Computed values

Crystal  Space group  Theory  Remark  Result
trigonal Sr$_3$Cu$_4$As$_4$  P-3m1, No. 164  DFT (r2SCAN)  metallic, and in good metals electrons carry most of the heat  bulk modulus divided by modulus of rigidity 2.08; v$_l$ 4.37 km s⁻¹; S-wave velocity V$_S$ 2.36 km s⁻¹; average sound speed v$_{avg}$ 2.64 km s⁻¹; Debye characteristic temperature 282 K; minimal lattice thermal conductivity (k$_{min}$) 0.65 W/(m K)
Hf4Fe2Ga5  P2/m  DFT (r2SCAN)  -  Fe atomic magnetic moment μ(Fe) 1.41 Bohr magnetons
triclinic LiPdO$_2$  P-1, No. 2  r2SCAN shifted to the HSE06 gap  -  long-wavelength index of refraction 2.80; high-frequency dielectric constant 7.83; n at 589 nm 3.17; static electronic birefringence 0.616; Δn(589 nm) 1.274; E$_{onset}$ (direct absorption, α = 1/μm) 1.66 eV
CeEuAgSi3  Fmmm  DFT (r2SCAN)  -  Ce atomic magnetic moment μ(Ce) 0.95 Bohr magnetons
monoclinic Y$_2$PdGe  P2$_1$/m, No. 11  DFT (r2SCAN)  -  nearest-neighbour Pd–Ge distance 2.79 Å; nearest-neighbour Y–Pd distance 2.93 Å
orthorhombic Li$_6$CdTl$_5$  Immm, No. 71  DFT (r2SCAN)  -  CIELAB lightness L* 95; CIE 1976 a* coordinate 2; b* coordinate in CIELAB colour space 2; C*$_{ab}$ 3
orthorhombic Y$_6$Cu$_5$Au  Cmmm, No. 65  DFT (r2SCAN)  -  average atomic basin volume of yttrium from Bader analysis 16.5 Å³; average atomic basin volume of copper from Bader analysis 24.8 Å³; average atomic basin volume of gold from Bader analysis 31.3 Å³
monoclinic Sc$_4$BiPSe$_2$  P2/m, No. 10  DFT (r2SCAN)  -  ε″ (interband, 3 eV) 9.1; ε″ (interband, 5 eV) 8.6
monoclinic TiMoSb$_4$  Cm, No. 8  DFT (r2SCAN)  metallic, and in good metals electrons carry most of the heat  bulk modulus divided by modulus of rigidity 1.43; v$_l$ 4.85 km s⁻¹; S-wave velocity V$_S$ 2.92 km s⁻¹; average sound speed v$_{avg}$ 3.22 km s⁻¹; Debye characteristic temperature 342 K; minimal lattice thermal conductivity (k$_{min}$) 0.76 W/(m K)
tetragonal MgRuSb  P4/nmm, No. 129  DFT (r2SCAN)  -  magnitude of the Ru quadrupole coupling constant 8.74 MHz; highest NQR transition frequency for Ru 2.62 MHz; electric field gradient V$_{zz}$ at Sb -14.6 ×10²¹ V/m²; η of the EFG at Sb 0.00; magnitude of the Sb quadrupole coupling constant 191 MHz; highest NQR transition frequency for Sb 57.4 MHz
hexagonal Y$_3$IrGa$_3$Si$_2$  P-62m, No. 189  DFT (r2SCAN)  -  electric field gradient V$_{zz}$ at Si -4.06 ×10²¹ V/m²; η of the EFG at Si 0.00
monoclinic Sr$_2$AlH$_7$  C2/c, No. 15  DFT (r2SCAN)  -  electron effective mass along b 0.87 m₀; conduction-band effective mass at 6° from [10−1] 1.1 m₀; conduction-band effective mass at 26° from [101] 1.6 m₀
Ag3AsSe3  R3c  hybrid DFT (HSE06)  -  calculated minimum vertical gap between the valence and conduction bands 1.89 eV; calculated band gap with SOC 1.46 eV
tetragonal LaMnRuGe$_2$  I-4m2, No. 119  DFT (r2SCAN)  -  electric field gradient V$_{zz}$ at Ge 8.54 ×10²¹ V/m²; η of the EFG at Ge 0.10; magnitude of the Ge quadrupole coupling constant 40.5 MHz; highest NQR transition frequency for Ge 6.74 MHz
rhombohedral strontium metasilicate  R-3c, No. 167  DFT (r2SCAN)  -  m$_h$* (ab plane) 14 m₀; effective hole mass along the crystallographic c axis 15 m₀
rhombohedral Cs$_2$TlScBr$_6$  R-3, No. 148  hybrid DFT (HSE06)  -  calculated minimum vertical gap between the valence and conduction bands 4.00 eV; calculated band gap with SOC 3.84 eV; calculated min. direct gap (incl. SOC) 3.86 eV